We ran r²SCAN-D4/SMD//B3LYP-D4 on H3PO4 attack on a SiF3-OSi(OSiH3)3 cluster representing SiO2 with Si–O bond rupture in aqueous medium (associative attack at 1 molar etchant, with 3 more water molecules included explicitly) (remark: this method missed its lab check) and found that its Gibbs free energy barrier at 25 °C (largest rise from the reactants or any preceding minimum) is 43.0 kJ mol⁻¹ and its base-10 logarithm of the per-bond Eyring rate in s⁻¹ at 25 °C and an etchant concentration of 1 mol L⁻¹ is 5.3.
We ran transition-state theory on rev-vdW-DF2//r²SCAN+rVV10 on tricarbonyl(cycloheptatriene)molybdenum adsorbed on Cu2O(100) with 5.6 bridging OH/nm² (model of native copper oxide) (1.43 nm² surface unit cell) (remark: not checked against measurements) and found that its Arrhenius parameter Ea of molecular desorption at 250 °C is 0.65 eV, its log10 of the molecular desorption rate constant in s⁻¹ at 150 °C is 10.2, its log10 of the molecular desorption rate constant in s⁻¹ at 250 °C is 11.7 and its log10 of the molecular desorption rate constant in s⁻¹ at 350 °C is 12.7.